DFT results

crystal; case; method; remark; quadrupolar coupling constant of ⁹¹Zr [MHz]; nuclear quadrupole coupling asymmetry η
monoclinic zirconium(IV) oxide; complex formed by a Mg atom occupying a Zr lattice site and an O monovacancy, charge -1, spin 1/2, on the O site with 3 Zr at a mean 2.09 Å, about C1 symmetry, nucleus: Zr with 7 O at 2.06 to 2.27 Å, 3.4 Å from the atom with the most spin; hybrid DFT (HSE06); not checked against measurements; -25.6; 0.18